DFT results

With DFT (r2SCAN), we obtain for tetragonal CuAgAu2(1 0 3) (space group P4/mmm) a workfunction of 4.74 eV.
Calculations on hexagonal LaAu2(10-11) (space group P6/mmm) with DFT (r2SCAN) yield a workfunction of 3.29 eV.
Calculations on tetragonal Cu3Au2(1 0 5) (space group I4/mmm) with DFT (r2SCAN) yield a workfunction of 4.82 eV.
Calculations on tetragonal Cu2SeCl(1 0 2) (space group I-42d) with r²SCAN+rVV10 yield a workfunction of 5.62 eV.
With DFT-PBEsol, we obtain for rhombohedral Ti2VMo2(10-14) (space group R-3m) a workfunction of 3.63 eV.
Calculations on orthorhombic UMoSi(1 0 1) (space group Pnma) with DFT (r2SCAN) yield a workfunction of 3.00 eV.
With r²SCAN+rVV10, we obtain for tetragonal PdSe(1 1 1) (space group P42/m) a workfunction of 5.04 eV.
With DFT-PBEsol, we obtain for D019 WIr3(10-10) a workfunction of 5.26 eV.
Calculations on orthorhombic TaRhGa(1 0 0) (space group Pnma) with DFT (r2SCAN) yield a workfunction of 4.25 eV.
With r²SCAN+rVV10, we obtain for tetragonal Y2Cu2Ag(2 1 0) (space group P4/mbm) a workfunction of 3.87 eV.
With DFT (r2SCAN), we obtain for the (130) surface of HfZr4TiSi4 (space group P4/m) a workfunction of 3.86 eV.
With DFT (r2SCAN), we obtain for the (110) surface of HfTi5C4 (space group C2/m) a workfunction of 3.66 eV.
With DFT (r2SCAN), we obtain for cubic WZn3(1 0 0) (space group Pm-3m) a workfunction of 4.46 eV.
Calculations on the (131) surface of Ca2Pd4Ga3 (space group Cmce) with DFT (r2SCAN) yield a workfunction of 3.93 eV.
With DFT (r2SCAN), we obtain for the (001) surface of ZrTa2N (space group P4/nmm) a workfunction of 1.98 eV.
With DFT (r2SCAN), we obtain for monoclinic Sc2Ta3Ge4(1 1 -3) (space group P21/c) a workfunction of 3.63 eV.